Calculated properties

| crystal | system | method | remark | result |
|---|---|---|---|---|
| Ce-alloyed anatase TiO2 with 3 Ce on the Ti sublattice per 8 formula units | one quasi-random cell, stress-free, space group P1, the ideal anatase cell's axes a ≤ b | r2SCAN+rVV10 | not checked against measurements; the anatase cell is probably only metastable; the anatase cell is partly reconstructed; functionals give different forms of the anatase cell; functionals disagree on how polar it is; the relaxation didn't fully converge; includes local shifts around the defects | mean polar displacement Δ_Ti along a 0.075 Å; average polar displacement of Ti along b 0.088 Å; avg. Ti polar shift ∥ c 0.106 Å; ionic polarisation using formal charges 24.2 μC/cm2 |
| α-cristobalite SiO2(101) slab terminated by single silanols at a coverage of 4.9 nm⁻² | reaction O-H* + MoOCl4 → O-MoOCl3* + HCl, 1.63 nm² cell | rev-vdW-DF2//r2SCAN+rVV10 | r2SCAN+rVV10 missed its lab check on barriers; a lower path may exist | E_TS − E_IS, with the adsorbed state as initial state (IS) 0.74 eV; energy of the transition state with respect to the separated reactants -0.02 eV |